DFT results

AlAsO4 in Cmmm, (100) surface, 15.0 Å film by PBEsol → surface energy σ 2.26 J m⁻²
Ba₅SSe₄(100) surface in Immm, 9.2 Å film by MACE-MPA-0 (machine-learned potential) → surface energy σ 0.58 J m⁻²
MgCu₂GeSe₄(100) surface in I4̄2m, 14.3 Å film by r2SCAN → surface energy σ 0.81 J m⁻²
Pd₂GeSi(100) surface in P2₁, 9.8 Å film by PBEsol → surface energy σ 0.84 J m⁻²
TaRhNiZn in I-4m2, (100) surface, 7.7 Å film by HSE06 (remark: doubtful: it includes the strain energy of another functional's geometry) → surface energy σ 2.37 J m⁻²
Ba₂SrCa(110) surface in P4mm, 13.5 Å film by HISS+SOC (remark: doubtful: it includes the strain energy of another functional's geometry) → surface energy σ 0.36 J m⁻²
Mg₂Pt₃Al(010) surface in Cmmm, 12.3 Å film by HSE06 (remark: doubtful: it includes the strain energy of another functional's geometry) → surface energy σ 1.71 J m⁻²
Pt₄Pd₄Zn(100) surface in I4/mmm, 8.2 Å film by PBEsol → surface energy σ 2.26 J m⁻²
MgCu₂SiS₄(100) surface in I4̄2m, 10.8 Å film by PET-OMAD-S (machine-learned potential) → surface energy σ 1.00 J m⁻²
Au2CuSn3 in P6322, (11-20) surface, 3.7 Å film by HISS (remark: doubtful: it includes the strain energy of another functional's geometry) → surface energy σ 0.56 J m⁻²
UBi2O6 in P-3m1, (11-20) surface, 7.7 Å film by MACE-MPA-0 (machine-learned potential) → surface energy σ 0.48 J m⁻²
ramsdellite TiO₂(100) surface, 9.4 Å film by MS2 (remark: doubtful: it includes the strain energy of another functional's geometry) → surface energy σ 0.75 J m⁻²; vs lab value: TiO2 (rutile, P42/mnm): mean surface energy 2.2 J/m² (anhydrous surface)